Calculated properties

- Si2CN4 in Aea2, no. 41, Ru_Si defect: HSE06 (remark: less sure for a partly filled d or f shell; the carriers may be the host's own; a charge may not be stable; the host's gap may be too narrow) (1−/2−) level relative to the valence band maximum 4.37 eV, (1−/2−) level's depth below the conduction band minimum 1.41 eV, (2−/3−) level relative to the valence band maximum 5.40 eV, (2−/3−) level's depth below the conduction band minimum 0.38 eV
- pristine GaN(10-10), surface N atom (bonded to 3 Ga, and to Al of the adsorbate; 0.1 Å above the adsorbate-free surface's top heavy atom; one of 2 alike) beside reacted AlMe3 (split into CH3Al (on Ga and N) and 2 × CH3 (on Ga)), coverage 1.01 per nm²: HSE06 ΔSCF on r2SCAN+rVV10 geometries (remark: its lab check passed, but had no case like this; other products may be lower) binding energy Eb of the nitrogen 1s level with respect to the vacuum level of the surface without adsorbates (calibrated to one measured line) 401.67 eV, nitrogen 1s core-electron binding energy shift (ΔCEBE) from the same level in the substrate -0.12 eV
- the aqueous cleavage of the Zr-O bond of Zr(OH)F2-OZr(OH)3 (a cluster model of ZrO2) by OH⁻, 3 further explicit waters, etchant at 1 mol/L, hydrolysis: LC-ωPBE-D3(BJ)/SMD//B3LYP-D4 (remark: this method missed its lab check; the change with temperature is unreliable; the metal has fewer neighbors than in many solids, so may react far more easily than its film; the metal may hold too few waters; ωB97M-V's barriers on metals are below measured ones; forms with a further bridge, which can be much lower, were left out) log10 of the Eyring rate constant per bond (s⁻¹) at 80 °C and 1 M etchant 3.5
- the reaction O2* → 2 O* on Ir(111) precovered with 3.1 acac per nm², 1.61 nm² cell, acac: acetylacetonate: harmonic transition-state theory on r2SCAN+rVV10//rev-vdW-DF2 (remark: the same calculation in rev-vdW-DF2 missed its lab check on clean surfaces' barriers; the layer rearranges into a lower form than its reference; the layer has a lower arrangement that the search missed; counts from the reactant's rearranged layer; the search may have missed a lower arrangement of the layer) log₁₀(k_−1/s⁻¹), reverse step, per site with θ = 1 for each reacting adsorbate, T = 300 °C -9.2
- VSi2 in P6222, P migration by the interstitial mechanism, on the way P takes a site of Si and pushes that atom out, in the fastest direction, along [001], under 1 bar of P2, as if the solution stayed dilute and no compound formed: PBEsol + harmonic transition-state theory on rescaled r2SCAN geometries and vibrations (remark: not checked against measurements; one saddle of the network is mostly a move of host atoms, with an assumed prefactor; a lower path may have been missed) log₁₀ of the permeability Φ (atoms m⁻¹ s⁻¹) at 100 °C -38.1, log₁₀ of the permeability Φ (atoms m⁻¹ s⁻¹) at 400 °C -13.3, log₁₀ of the permeability Φ (atoms m⁻¹ s⁻¹) at 800 °C -1.8
- RhCl(PF3)2(ads) → Rh(PF3)2(ads) + Cl(ads) on Rh(211) at an Al precoverage of 5.6 nm⁻², 1.78 nm² cell: r2SCAN+rVV10//rev-vdW-DF2 (remark: the same calculation in rev-vdW-DF2 missed its lab check on clean surfaces' barriers; an adsorbed state may be short-lived; it may split as it lands; the slab's lower magnetic state isn't used) reaction barrier measured from the adsorbed reactant 0.03 eV
- addition RuOF4(g) + HI(g) → Ru(OH)F4I(g): transition-state theory with Eckart tunneling on ωB97M-V//ωB97X-D3(BJ) (remark: not checked against measurements; spin-contaminated; needs a change of spin, so may be far slower; may be far slower at low pressure; a path in another spin may be far faster) log10 of the singlet-channel high-pressure limiting rate coefficient in cm³ molecule⁻¹ s⁻¹ at 100 °C -32.9, log10 of the singlet-channel high-pressure limiting rate coefficient in cm³ molecule⁻¹ s⁻¹ at 200 °C -28.9, log10 of the singlet-channel high-pressure limiting rate coefficient in cm³ molecule⁻¹ s⁻¹ at 300 °C -26.1, log10 of the singlet-channel high-pressure limiting rate coefficient in cm³ molecule⁻¹ s⁻¹ at 400 °C -24.1
- RhCl(CO)2···CH3C(O)OH reactant complex on the gas-phase protonolysis pathway to Rh(CH3C(O)O)(CO)2 + HCl, singlet: ωB97X-D3(BJ) molar entropy at 298 K and 1 bar referenced to the isolated reactants -179.3 J/(mol K), Hirshfeld group charge Q of the atoms originating from the first reactant -0.09 e